First-principles data

* Hf3ZrC3N in Cm, P substituting for N (next to 3 Hf and 3 Zr), 1 in 6: r2SCAN meta-GGA unit cell dimension a 5.714 Å, unit-cell edge length b 3.299 Å, cell length c 21.62 Å, average distance from the impurity site to the 6 nearest atoms 2.492 Å, per-atom volume change ΔV/V$_{0}$ 2.051 %
* PdSe$_{3}$Sn in C2/m: r2SCAN+rVV10 unit cell dimension a 15.34 Å, unit-cell edge length b 3.757 Å, cell length c 9.591 Å
* BaPt$_{2}$ in Fd$\bar{3}$m, iron substituting for platinum, 1 in every 16 substituted: r2SCAN meta-GGA unit cell dimension a 7.993 Å, average distance from the impurity site to the 6 nearest atoms 2.712 Å, per-atom volume change ΔV/V$_{0}$ 0.114 %
* In$_{3}$P$_{2}$Sb in Cm, zinc substituting for indium (site 6 of 6), 1 in every 18 substituted: r2SCAN meta-GGA unit cell dimension a 14.36 Å, unit-cell edge length b 4.239 Å, cell length c 12.32 Å, average distance from the impurity site to the 4 nearest atoms 2.532 Å, per-atom volume change ΔV/V$_{0}$ -1.852 %